| formula | case | method | remark | zinc 2p3/2 core-electron binding energy shift (ΔCEBE) from the same level in the substrate [eV] |
|---|---|---|---|---|
| clean surface of InGaZnO₄ in the amorphous phase | surface Zn atom (bonded to 3 O, and to C of the adsorbate; 1.5 Å below the adsorbate-free surface's top heavy atom) beside intact adsorbed MgCp2, adsorbed at an areal density of 0.86/nm² | HSE06 ΔSCF on r2SCAN+rVV10 geometries | its lab check passed, but had no case like this; one small patch, and a learned potential made the glass; partly dissociated, with a bond stretched by over 18%; at best metastable, as a reacted form is lower | 0.18 |